Computed values

crystal	space group	system	method	remark	result
2H-WS2	P63/mmc	W on S's site	r2SCAN+rVV10 with HSE06 band edges	-	number of singly occupied orbitals in the +1 charge state 1; number of singly occupied orbitals in the 0 charge state 2
beta-GaS	P63/mmc	F on S's site	r2SCAN+rVV10 with HSE06 band edges	-	number of singly occupied orbitals in the +1 charge state 0.00; number of singly occupied orbitals in the 0 charge state 1; number of singly occupied orbitals in the -1 charge state 0.00
monoclinic PdSeO$_{4}$	C2/c	interstitial H atom	r2SCAN with HSE06 band edges	-	number of singly occupied orbitals in the +1 charge state 0.00; number of singly occupied orbitals in the 0 charge state 1; number of singly occupied orbitals in the -1 charge state 0.00
KTbS2	R-3m	K vacancy	r2SCAN+rVV10 with HSE06 band edges	further charges may be stable	number of singly occupied orbitals in the +1 charge state 0.00; number of singly occupied orbitals in the 0 charge state 1; number of singly occupied orbitals in the -1 charge state 0.00
trigonal ordered Ge$_{0.25}$Si$_{0.75}$O$_{2}$	P3$_{2}$21	vanadium on the Ge site	r2SCAN with HSE06 band edges	-	number of singly occupied orbitals in the +1 charge state 0.00; number of singly occupied orbitals in the 0 charge state 1; number of singly occupied orbitals in the -1 charge state 2
orthorhombic CaGa$_{2}$Se$_{4}$	Fddd	Ga vacancy defect, site 32h at 0.08 0.3 0.25	r2SCAN with HSE06 band edges	further charges may be stable	number of singly occupied orbitals in the +2 charge state 1; number of singly occupied orbitals in the +1 charge state 0.00; number of singly occupied orbitals in the -1 charge state 0.00; number of singly occupied orbitals in the -2 charge state 1; number of singly occupied orbitals in the -3 charge state 0.00
zinc-blende GeSi	F-43m	Si vacancy	r2SCAN with HSE06 band edges	-	number of singly occupied orbitals in the 0 charge state 0.00; number of singly occupied orbitals in the -1 charge state 1; number of singly occupied orbitals in the -2 charge state 0.00
La3CuO2S3	Pnma	La vacancy, site 4c at 0.37 0.25 0.1	r2SCAN with HSE06 band edges	further charges may be stable	number of singly occupied orbitals in the -2 charge state 1; number of singly occupied orbitals in the -3 charge state 0.00